Simulation summary

[rev-vdW-DF2] dissociation of adsorbed SiH2Cl2 into adsorbed SiH2Cl and Cl on the Si-terminated C54-TiSi2(111) surface precovered with 4.4 CH3CH(CH3)O/nm², 1.36 nm² surface supercell (remark: this method missed its lab check on clean surfaces' barriers; the layer has a lower arrangement that the search missed; the surface itself rearranges; counts from the reactant's rearranged layer; the top may be too high, as its layer is in a higher form than the reactant's; the search may have missed a lower arrangement of the layer; getting through the layer probably has a higher barrier; it binds differently on the clean surface; the clean surface's value is doubtful): ΔΔE_TS (covered − clean, each vs. gas phase) = 1.33 eV
[HSE06 on r²SCAN geometries] amorphous In-Ga oxide (In:Ga = 1:1), O atom (bonded to 3 In and 1 Ga at 1.90 to 2.32 Å), defect-free, quenched sample 8 (remark: such values missed their lab check; a learned potential made the glass): electric quadrupole coupling constant C_Q of the O-17 nucleus = -2.91 MHz
[r2SCAN meta-GGA] GaAlAs2 (space group P-4m2) with 12.5% of the Al atoms replaced by Cd (1.4×10²¹ cm⁻³), ordered alloy, neutral dopants in a periodic supercell, undoped r2SCAN lattice parameters (remark: the same calculation in HSE06 missed its lab check): change in m_opt with SOC relative to without SOC (undoped host, RBA, matched hole density) = 19 %
[rev-vdW-DF2] parallel bilayer of CdI2-type ZnBr2 on SnSe2 sliding from AbC AbC to AbC BcA stacking, bottom-up stacking notation, uppercase anions, strained into a commensurate 1×1 cell (remark: not checked against measurements): cell parameter a = 3.799 Å, change in the vacuum-to-vacuum electric potential difference, top minus bottom = -14.6 mV, switchable 2D polarisation (half the magnitude of the change in vertical dipole per unit area) = 0.065 pC/m
[optB88-vdW//rev-vdW-DF2] the reaction MoO(OH)Cl2* + H* → MoOCl2* + H2O* on Si-terminated Mo5Si3(110) (remark: this method puts whole depositions too far uphill; a bond is so stretched that an adsorbate may be little more than its pieces): ΔE_rxn (species adsorbed separately) = 1.01 eV
[GGA-PBEsol] hydroxylated (-111) surface of monoclinic HfO2 with 2.3 terminal OH/nm² and 2.3 bridging OH/nm², band of the S-C stretch of CH2 bonded to C and S (one mode per cell) at the reacting site after the step OH* + EtSH → SEt* + H2O, 1.3 nm² supercell (remark: not checked against measurements; the product may have lower forms): out-of-plane IR intensity per cell = 0.0 km/mol
[optB88-vdW//rev-vdW-DF2] TiCpCl3 adsorbed on Si/Ti-terminated Ti5Si3(0001) (remark: the same calculation in rev-vdW-DF2 missed its lab check on binding energies; the program warned about an electronic state): Gibbs free energy change on adsorption (harmonic) at 200 °C and 10 Pa = -1.15 eV, Gibbs free energy change on adsorption (harmonic) at 300 °C and 10 Pa = -0.86 eV, Gibbs free energy change on adsorption (harmonic) at 400 °C and 10 Pa = -0.58 eV
[PBEsol on HSE06 geometries] hafnon (HfSiO4), hydrogen–fluorine complex (H_{i}–F_{O}), charge +1, spin 1/2, about C1 symmetry, nucleus: Hf with 8 O at 2.11 to 2.27 Å, 4.11 Å from the atom with the most spin (remark: this charge is never the stable one; the isotropic part lacks core polarization): Hf-177 isotropic HFCC = 9.51 MHz, ¹⁷⁷Hf anisotropic hyperfine parameter b (A∥ = a + 2b) = 1.01 MHz
[r²SCAN on HSE06 geometries] InP, phosphorus–phosphorus complex (P_{In}–P_{In}), charge -1, spin 1/2, about C1 symmetry, nucleus: P with 3 In at 2.54 to 2.56 Å and 1 P at 2.70 Å, 2.7 Å from the atom with the most spin (remark: this charge is never the stable one): local spin population from Voronoi analysis = 0.195 electrons
[PBEsol + Kubo-Greenwood] amorphous Ti45Si30N25, melt-quenched, atoms at rest (remark: the same calculation in r2SCAN missed its lab check on glasses; quenched so fast that a real film may be bonded otherwise; a learned potential made the glass): residual electrical resistivity = 211 μΩ·cm
[r²SCAN-D4//ωB97X-D3(BJ)] the reactant complex of the gas-phase protolysis Ti(N(CH3)2)2Cl2 + N2H4 → Ti(N(CH3)2)2(NH2NH)Cl + HCl, singlet (remark: not checked against measurements): ΔH(298 K) relative to separated reactants = -61.1 kJ/mol
[TASK on r²SCAN geometries] InAlP2:S (space group P-4m2) with S substituting 1.56% of P, [S_P] = 3.4×10²⁰ cm⁻³, ordered alloy, periodically repeated neutral dopants, lattice constants fixed at the undoped r2SCAN values, no SOC (remark: not checked against measurements): number of free electrons per dopant atom = 1
[HSE06 on r²SCAN geometries] an extra Bi atom in amorphous La2O3, mean over cells' lowest sites (remark: not checked against measurements; a learned potential made the glass; this method may prefer other sites): (3+/1+) transition level above the valence band = 2.32 eV, (1+/1−) transition level above the valence band = 2.89 eV
[DFT-LDA] Pca2₁ HfO2 with Sr on 6.25% and Nb on 12.5% of the cation sites, fully relaxed, single Hf26Nb4Sr2O64 SQS (remark: not checked against measurements): a lattice parameter = 5.192 Å, b lattice parameter = 4.992 Å, c = 5.042 Å
[r2SCAN meta-GGA] GaP, interstitial hydrogen atom (H_{i}), charge +1, C3v symmetry, local vibrational mode: the 2nd highest of 4, 2-fold degenerate: fraction of the mode's kinetic energy localized on the defect's H atom = 0.32, kinetic energy fraction of the mode localized on a P neighbor at 1.42 Å from the defect H = 0.25, kinetic energy fraction of the mode localized on a Ga neighbor at 1.87 Å from the defect H = 0.07, fraction of the mode's kinetic energy on a nearby P atom (largest contribution among 3 such atoms) = 0.06, fractional contribution of a nearby phosphorus atom to the kinetic energy of the mode (2nd highest of 3 such contributions) = 0.06, squared amplitude of the normalized mass-weighted eigenvector on a nearby P atom (3rd largest value among 3 such atoms) = 0.05
[PBEsol on HSE06 geometries] a-Al2O3 on a-InGaZnO4, O vacancy with 2 N in place of 2 O beside it (charge +2; 0.8 Å into the amorphous InGaZnO4 from the interface; nearest its centre are N at 1.4 Å, In at 1.6 Å and O at 1.8 Å) in a stack (remark: atoms' shifts narrowly missed their lab check; one small model of the interface; includes a wider rearrangement of the stack): initial-state Ga 2p binding energy shift due to the defect, for a single atom 3.6 Å from the defect centre = -0.03 eV, defect-induced initial-state O 1s binding-energy shift for one atom 3.9 Å from the defect center (lower-valued of 2 site types at that distance) = 0.82 eV, initial-state O 1s BE shift due to the defect for the atom with the higher of 2 distinct values 3.9 Å from its center = 1.52 eV, initial-state Al 2p binding energy shift due to the defect, for a single atom 4.0 Å from the defect centre = 1.26 eV, defect-induced initial-state O 1s binding-energy shift for one atom 4.0 Å from the defect center (lower-valued of 2 site types at that distance) = 0.17 eV, initial-state O 1s BE shift due to the defect for the atom with the higher of 2 distinct values 4.0 Å from its center = 0.59 eV